First-principles data

Ca2Mg2GeSi (P4mm)
functional: an independent-particle absorption spectrum (r²SCAN, shifted to G0W0's gap)
calculated absorption onset relative to the band gap: 0.16 eV

ThSn2 (Cmcm, #63)
functional: r²SCAN+rVV10
hyperbolic window width ΔE: 0.00 eV
chroma √(a*² + b*²): 3
CIELAB L*: 78
redness (a*): 1
b* component in CIE L*a*b* color space: 3
lowest of the three principal plasma energies: 2.24 eV

LiI3 (P-62c, #190)
functional: r²SCAN+D4, for the best-conducting or the mean polarisation
photon energy for an interband contribution of 1 to the imaginary permittivity (light polarized along the best-conducting direction or polarization-averaged): 0.74 eV
first plasmon energy Ep (best-conducting or mean polarisation): 4.55 eV

TlC4N3 (thallium(I) tricyanomethanide) (P-1, #2)
functional: r2SCAN
calculated band gap Eg: 3.07 eV

YCuO2 (P6_3/mmc, #194), temperature: 300
functional: Boltzmann equation in PET-MAD, on a structure that the potential relaxed and DFT didn't
relative weight of the Wigner coherence term in κ_lat at room temperature (BTE with an ML interatomic potential): 0.0 %
Γ_4ph/Γ_total of heat-carrying modes (300 K, BTE, ML potential): 9 %
thermal-conductivity-weighted median phonon mean free path at room temperature from the BTE with a machine-learning interatomic potential: 183.8 nm

SrCd2SbAs (P21/m)
functional: HSE06
calculated band gap Eg: 0.67 eV

Ruddlesden-Popper distrontium stannate (I4/mmm, #139)
functional: r²SCAN+rVV10
formation energy: -2.71 eV atom⁻¹

Hg3(AsO4)2 (mercury(II) orthoarsenate) (P2_1/c, #14)
functional: r²SCAN+rVV10
formation energy: -0.99 eV atom⁻¹
lab value: formation enthalpy = -1271 kJ/mol (298 K)

Na2Li2MgTl5 (P4/mbm, #127)
functional: r2SCAN
calculated density: 7.42 g/cm³
energy above the lowest-energy combination of other phases: 58 meV/atom
E_coh per atom: 1.87 eV atom⁻¹
electronic DOS g(EF): 0.42 per eV per atom

Sm3(BO3)S3 (P-1, #2)
functional: r2SCAN
maximum directional lattice thermal conductivity at room temperature from the Boltzmann transport equation with r2SCAN: 3.76 W/m-K
phonon MFP at 50% of cumulative κL at room temperature from the Boltzmann transport equation with r2SCAN: 45.0 nm
isotropic average of the lattice thermal conductivity tensor at room temperature without isotopic disorder (phonon Boltzmann equation, r2SCAN meta-GGA): 3.26 W/m-K
proportion of heat-carrying phonon scattering due to four-phonon interactions in an r2SCAN BTE calculation at room temperature: 8 %

AsOBr (Pbcm)
functional: r²SCAN+rVV10
highest zone-centre vibrational wavenumber excluding the longitudinal-optical (LO) shift: 751 1/cm
position of the strongest Raman peak between 120 and 400 cm⁻¹: 239 1/cm
dS/dΩ of the strongest Raman line within 120–400 cm⁻¹: 1519.2 10⁻⁹ per cm and steradian
Raman efficiency summed over all non-longitudinal modes between 120 and 400 cm⁻¹: 1687.2 10⁻⁹ per cm and steradian
fraction of the full spectrum's integrated Raman intensity due to the strongest line from 120 to 400 cm⁻¹: 34 %

rock-salt ScSe (Fm-3m)
functional: r2SCAN
300 K resistivity of 8-nm-wide square nanowires calculated with the r²SCAN functional: 73.4 uOhm cm